First-principles data

Crystal & Symmetry & Theory & Calculated band gap [eV] \\
\hline
ZnNiCo$_2$Lu$_4$ & #166 & HSE03 & 0.0 \\
BiAg$_6$Au$_2$ & #71 & LDA & 0.0 \\